formula; space group; system; method; remark; result
rhombohedral Pd₅Ni; R32, No. 155; (101̄0) surface, 8.1 Å thick film; GGA-PBEsol; -; "electronic density of states near the Fermi level (within about 0.2 eV) 1.711 states/eV per atom; spin polarisation of the electronic states near the Fermi level -52.89 %; maximum site-projected spin moment 1.054 Bohr magnetons"
TaGeSb; -; (100) film, ~7 Å thick, indexed on the ordered crystal's axes, outermost Ta replaced by Zr; HSE; -; electronic density of states near the Fermi level (within about 0.2 eV) 0.326 states/eV per atom
Ta2Ir2Au; P4/mbm; -; r²SCAN; -; "unit-cell parameter a 7.604 Å; c-axis length 2.922 Å"
Zr2V3W; R-3m; neutral V-on-W antisite, 24-atom cell, from the pure elements; rVV10; doubtful: it includes the strain energy of another functional's geometry; defect formation energy 0.3 eV
tetragonal TiNb₂Mo₃; P4/mmm, No. 123; (101) surface, 12.0 Å thick film; GGA-PBEsol; -; γ_surf 3.0 J/m^2
trigonal TaSn₂S₃Se₃; P3m1, No. 156; -; r²SCAN+rVV10; -; formation enthalpy -0.7 eV atom⁻¹
monoclinic Mg₆S₅Se; C2/m, No. 12; (010) surface, 5.5 Å thick film; SevenNet-0+D3(BJ) (machine-learned potential); -; γ_surf 1.4 J/m^2
rhombohedral BTO; -; Br_O defect, sublattice concentration 1/21; r²SCAN+rVV10; doubtful: the cell isn't fully relaxed; ΔE_sub 5.0 eV
rock-salt TiN; Fm-3m; Lu substituting for Ti, 1 in 16; GGA-PBEsol; -; ΔE_sub 0.8 eV
tetragonal VCuGa₂; P4/mmm, No. 123; neutral vanadium on the Cu site, periodic cell with 32 atoms; HSE12s; -; electronic density of states near the Fermi level (within about 0.4 eV) 0.230 states/eV per atom
AlB2-type yttrium diboride; P6/mmm, No. 191; Bi_Y defect, sublattice concentration 1/8; r²SCAN; -; ΔE_sub 4.2 eV
monoclinic ordered AlP₀.₂₅As₀.₃₇₅Sb₀.₃₇₅; Cm, No. 8; -; HSE; -; "calculated widest DOS gap near the Fermi level E_F 1.422 eV; calculated HOMO-LUMO energy gap ΔE_HL 1.422 eV"
monoclinic Sn₃GeSi₁₀; Cm, No. 8; Bi_Si defect (site 9 of 10), sublattice concentration 1/50; r²SCAN; -; "unit-cell parameter a 13.38 Å; cell length b 4.031 Å; c-axis length 12.12 Å; mean dopant-site bond length (CN = 4) 2.690 Å; ΔV/V (per-atom volumes) 1.097 %"
orthorhombic ordered MgTe₀.₅S₀.₅; Cmmm, No. 65; -; r²SCAN; -; bulk elastic modulus 43 GPa
rhombohedral Sc₂SiS; R3̄m, No. 166; (112̄0) surface, 5.5 Å thick film; r²SCAN+rVV10; -; γ_surf 1.7 J/m^2
tetragonal Y₅CuTe₄; I4/m, No. 87; Ag_Cu defect, sublattice concentration 1/4; BEEF-vdW; -; electronic density of states near the Fermi level (within about 0.4 eV) 0.594 states/eV per atom
triclinic Cd₆S₄SeTe; P1, No. 1; Mn_Cd defect (next to 2 S, 1 Se and 1 Te), sublattice concentration 1/12; mBEEF; -; "net spin magnetisation per cell 5.001 Bohr magnetons; maximum site-projected spin moment 4.431 Bohr magnetons"
Li2ScSbS4; P2/m; -; GGA-PBEsol; -; effective mass of electrons 0.68 m_e
Nb₅Ga₃; -; (101) film, around 11 angstroms thick, outermost niobium swapped out for tungsten; HISS; -; electronic density of states near the Fermi level (within about 0.2 eV) 0.531 states/eV per atom
Mo2PtPd6; C2/m; -; r²SCAN; -; "unit-cell parameter a 11.73 Å; cell length b 3.936 Å; c-axis length 6.169 Å; crystal density 12.61 g cm⁻³; average distance from each atom to its closest neighbor 2.696 Å; β (conventional cell) 108.6 deg"
2H-niobium diselenide; -; Pd_Nb defect, sublattice concentration 1/8; HSE06+D3(BJ); doubtful: the cells may differ in a second way, such as a distortion that only some of them made, so their differences needn't come from the stated change; electronic density of states near the Fermi level (within about 0.4 eV) 0.319 states/eV per atom
L12 CrPt₃; Pm3̄m, No. 221; Ca_Cr defect, sublattice concentration 1/8; OFR2; doubtful; net spin magnetisation per cell 18.74 Bohr magnetons
rhombohedral Pt₃Au; R3̄m, No. 166; Cᵢ× defect, periodic cell with 36 atoms; r²SCAN; -; largest host-atom relaxation distance 0.087 Å
triclinic LaCoN₃; P1̄, No. 2; (100) surface, 4.0 Å thick film; HISS+SOC; -; calculated direct band gap 2.245 eV